Simulation summary

r²SCAN+rVV10 predicts that Cl/Al(100) with 3.1 Cl atoms nm⁻² adsorbed on the originally clean surface (1.27 nm² cell) (remark: a rebuilt layer, which a real surface needn't reach) has a mean Cl-Al bond length (added Cl bonded to 2 Al) of 2.350 Å.